Q: What does r²SCAN ΔSCF give for an In atom (with a share of the trapped electrons; neighbours O at 2.15, 2.19, 2.22 and 2.33 Å; nearest metal Ga at 2.68 Å; 4.92 Å from the defect) at an O vacancy holding one H (charge -1; as H on metal; the missing O was bonded to 1 In, 2 Ga and 1 Zn; nearest metals Zn at 1.9 Å, Ga at 1.9 Å, In at 2.5 Å, Ga at 2.9 Å and Ga at 3.1 Å) in amorphous form of InGaZnO4 (remark: not checked against measurements; a learned potential made the glass; it may ionize in a larger cell; metals trap two of the electrons, and in HSE06 such forms are almost never as stable as charge +1; includes a lasting rearrangement of the glass; without the cell's charged background, about 0.2 eV higher per unit of positive charge)?
A: The In 3d BE shift vs. mean In BE of the defect-free film is -0.45 eV.